Simulation summary

Task: estimate the Boltzmann equation in the hybrid HSE06 result for alpha-Ga4GeO8 (#12).
Answer: share of the lattice thermal conductivity that is tunnelling between modes at 300 K by the Boltzmann equation in HSE06 2.58 %, ratio of the best direction's lattice thermal conductivity to the worst's at 300 K by the Boltzmann equation in HSE06 2.41, lattice thermal conductivity in its worst direction at 300 K by the Boltzmann equation in HSE06 9.18 W/(m K), mean width of the phonons, as a share of their frequency, in HSE06 at 300 K 1.5 % and mean lattice thermal conductivity at 300 K by the Boltzmann equation in HSE06 14.91 W/(m K)